Crystal  System  Theory  Remark  Result
vacuum-separated Hf0.5Zr0.5O2 (011) slab containing 8 cation planes and constructed from the non-centrosymmetric orthorhombic structure (space group Pca2_1)  polar axis c, Hf and Zr in alternate planes, with 1 × (Cl⁻ added on the positive face and H⁺ added on the negative face) per 37 Å² cell  r²SCAN+rVV10  not checked against measurements  effective coordination number in cation layer 7 (counted from the polarization's positive face) 6.8; effective coordination number in cation layer 8 (counted from the polarization's positive face) 5.3
a free-standing (101) film of 8 cation layers cut from polar orthorhombic (Pca21) HfO2  polar axis c, with 1 × (O added as a peroxide) on each face per 36 Å² cell  r²SCAN+rVV10  not checked against measurements; it may have no barrier to the lower form; only metastable  effective coordination number in cation layer 7 (counted from the polarization's positive face) 6.1; effective coordination number in cation layer 8 (counted from the polarization's positive face) 5.7
vacuum-separated ZrO2 (001) slab containing 12 cation planes and constructed from the non-centrosymmetric orthorhombic structure (space group Pca2_1)  polar axis c, with 2 H2O taken up on each face and 1 × (H⁺ taken off on the positive face and H⁺ added on the negative face) per 27 Å² cell  r²SCAN+rVV10  not checked against measurements  effective coordination number in cation layer 7 (counted from the polarization's positive face) 6.8; effective coordination number in cation layer 8 (counted from the polarization's positive face) 6.8; effective coordination number in cation layer 9 (counted from the polarization's positive face) 6.8; effective coordination number in cation layer 10 (counted from the polarization's positive face) 6.8; effective coordination number in cation layer 11 (counted from the polarization's positive face) 6.7; effective coordination number in cation layer 12 (counted from the polarization's positive face) 6.7
unsupported (0001) nanosheet of 7 cation layers taken from the wurtzite polymorph of AlN (P6_3mc)  2×2 cell, with 3 × (OH⁻ added on the positive face and H⁺ added on the negative face) per 33 Å² cell  r²SCAN+rVV10  not checked against measurements  effective coordination number in cation layer 7 (counted from the polarization's positive face) 3.9